DFT results

hybrid DFT (HSE06) gives a neutral Al vacancy (next to 6 Al, 3 Co, 3 Ir and 2 Pt) in Ir2Co2PtAl5 (C2/m) (30-atom cell, from the pure elements) (remark: doubtful: it includes the strain energy of another functional's geometry) a defect formation energy of 2.8 eV.